Calculated properties

Calculations on a Ga atom (bonded to 4 O; 3.66 Å from the defect) at an O vacancy (charge +2; the missing O was bonded to 2 In and 1 Ga; nearest metals In at 2.2 Å, Ga at 2.3 Å, In at 2.6 Å, In at 3.0 Å and Ga at 3.4 Å) in amorphous In-Ga-Zn oxide (In:Ga:Zn = 3:2:1) with HSE06 on r2SCAN geometries (remark: such values missed their lab check; a learned potential made the glass) yield a ⁷¹Ga quadrupolar coupling constant C_Q of 12.8 MHz. With LAK on r2SCAN geometries, we obtain for a Ga atom (bonded to 4 O; 3.43 Å from the defect) at interstitial H (charge +1; as a hydroxyl; nearest metals Zn at 2.5 Å, In at 2.7 Å, Ga at 3.2 Å, Ga at 3.4 Å and Zn at 3.5 Å) in reduced-density amorphous InGaZnO4 (ρ = 5.24 g cm⁻³) (remark: such values missed their lab check; a learned potential made the glass) a ⁷¹Ga quadrupolar coupling constant C_Q of 18.9 MHz. With r²SCAN, we obtain for a Ga atom (bonded to 5 O at 1.86 to 2.11 Å) in amorphous Ga-Zn mixed oxide with a molar Ga-to-Zn ratio of 1:1 (quenched, defect-free, sample ID 1) (remark: such values missed their lab check; a learned potential made the glass) a ⁷¹Ga quadrupolar coupling constant C_Q of -11.3 MHz and an electric field gradient asymmetry parameter of 0.57. Calculations on a Ga atom (bonded to 4 O; 3.76 Å from the defect) at an O vacancy holding one H (charge +1; as H on metal; the missing O was bonded to 4 Ga; nearest metals Ga at 1.8 Å, Ga at 2.1 Å, Ga at 2.2 Å, Ga at 2.3 Å and Ga at 3.4 Å) in amorphous Ga2O3 with HSE06 on r2SCAN geometries (remark: such values missed their lab check; a learned potential made the glass) yield a ⁷¹Ga quadrupolar coupling constant C_Q of 24.1 MHz. Calculations on a Ga atom (bonded to 4 O at 1.81 to 1.88 Å) in amorphous multicomponent oxide with In, Ga and Zn cations in a mole ratio of 2:1:1 (quenched, defect-free, sample ID 2) with HSE06 on r2SCAN geometries (remark: such values missed their lab check; a learned potential made the glass; the sign means little, as η is near 1) yield a ⁷¹Ga quadrupolar coupling constant C_Q of -15.5 MHz. With LAK on r2SCAN geometries, we obtain for a Ga atom (bonded to 4 O; 3.58 Å from the defect) at interstitial H (charge +1; as a hydroxyl; nearest metals Zn at 2.5 Å, Zn at 2.7 Å, Zn at 2.8 Å, In at 2.9 Å and Ga at 3.6 Å) in amorphous multicomponent oxide with In, Ga and Zn cations in a mole ratio of 4:2:3 (remark: such values missed their lab check; a learned potential made the glass) a ⁷¹Ga quadrupolar coupling constant C_Q of 15.9 MHz. With HSE06 on r2SCAN geometries, we obtain for a Ga atom (bonded to 4 O; 3.56 Å from the defect) at an O vacancy (charge 0; the missing O was bonded to 3 Ga; nearest metals Ga at 1.5 Å, Ga at 1.9 Å, Ga at 2.5 Å, Ga at 3.1 Å and Ga at 3.5 Å) in amorphous Ga-Zn mixed oxide with a molar Ga-to-Zn ratio of 5:1 (remark: such values missed their lab check; a learned potential made the glass) a ⁷¹Ga quadrupolar coupling constant C_Q of -17.6 MHz. Calculations on a Ga atom (bonded to 4 O; 3.47 Å from the defect) at interstitial H (charge -1; as a hydroxyl; nearest metals Zn at 2.4 Å, Zn at 2.5 Å, Zn at 2.8 Å, In at 2.9 Å and Ga at 2.9 Å) in amorphous multicomponent oxide with In, Ga and Zn cations in a mole ratio of 1:3:2 with LAK on r2SCAN geometries (remark: such values missed their lab check; a learned potential made the glass; metals trap two of the electrons, and in HSE06 such forms are almost never as stable as charge +1) yield a ⁷¹Ga quadrupolar coupling constant C_Q of -20.1 MHz. Calculations on a Ga atom (bonded to 4 O at 1.84 to 1.89 Å) in amorphous In-Ga oxide (In:Ga = 1:1) (defect-free, quenched sample 2) with r²SCAN (remark: such values missed their lab check; a learned potential made the glass) yield a ⁷¹Ga quadrupolar coupling constant C_Q of 10.6 MHz and an electric field gradient asymmetry parameter of 0.27. With LAK on r2SCAN geometries, we obtain for a Ga atom (bonded to 4 O; 3.96 Å from the defect) at an O vacancy (charge 0; the missing O was bonded to 4 Zn; nearest metals Zn at 1.6 Å, Zn at 1.7 Å, Zn at 1.7 Å, Zn at 1.9 Å and Zn at 3.7 Å) in amorphous Ga-Zn mixed oxide with a molar Ga-to-Zn ratio of 1:5 (remark: such values missed their lab check; a learned potential made the glass) a ⁷¹Ga quadrupolar coupling constant C_Q of 23.6 MHz. With HSE06 on r2SCAN geometries, we obtain for a Ga atom (bonded to 4 O; 2.88 Å from the defect) at interstitial H (charge -1; as H on metal; nearest metals Zn at 1.7 Å, In at 1.9 Å, Ga at 2.9 Å, Zn at 3.4 Å and Zn at 3.5 Å) in amorphous multicomponent oxide with In, Ga and Zn cations in a mole ratio of 1:1:2 (remark: such values missed their lab check; a learned potential made the glass; usually not the lowest form at this charge) a ⁷¹Ga quadrupolar coupling constant C_Q of -22.6 MHz. Calculations on a Ga atom (with a share of the trapped electrons; neighbours O at 1.95, 1.98 and 2.02 Å; nearest metal In at 2.84 Å; 4.28 Å from the defect) at an O vacancy holding one H (charge -1; as H on metal; the missing O was bonded to 1 In and 2 Ga; nearest metals Ga at 1.6 Å, Ga at 2.2 Å, In at 2.5 Å, Ga at 2.7 Å and Ga at 3.5 Å) in amorphous multicomponent oxide with In, Ga and Zn cations in a mole ratio of 2:3:1 with r²SCAN (remark: such values missed their lab check; a learned potential made the glass; it may ionize in a larger cell; metals trap two of the electrons, and in HSE06 such forms are almost never as stable as charge +1) yield a ⁷¹Ga quadrupolar coupling constant C_Q of -18.6 MHz and an electric field gradient asymmetry parameter of 0.60.